First-principles data

CCHCHCHCC* → CCHCHCHC* + C* on Rh(100) by RPBE//rev-vdW-DF2 (remark: not checked against measurements) → energy change of the surface reaction, each species adsorbed on its own -0.33 eV
gas-phase ligand exchange between Mo(CH2CHCH2)4 and Al(CH3)3 to form Mo(CH2CHCH2)3(CH3) and Al(CH2CHCH2)(CH3)2 by transition-state theory with Eckart tunneling on PW6B95-D3(BJ)//ωB97X-D3(BJ) (remark: not checked against measurements; part of the path wasn't followed, so the barrier may be higher) → log10(k∞/cm³ molecule⁻¹ s⁻¹) at 100 °C -25.6, log10(k∞/cm³ molecule⁻¹ s⁻¹) at 200 °C -23.3, log10(k∞/cm³ molecule⁻¹ s⁻¹) at 300 °C -21.7, log10(k∞/cm³ molecule⁻¹ s⁻¹) at 400 °C -20.5